Simulation summary

Ta at the Σ17 (530)[001] symmetric tilt grain boundary in bcc Mo, substituting for Mo 1.9 Å from the boundary plane, one solute atom per 0.87 nm²
functional: DFT-r2SCAN
remark: this method missed its lab check
ΔE_seg (bulk Mo substitutional reference, negative = exothermic segregation): 0.08 eV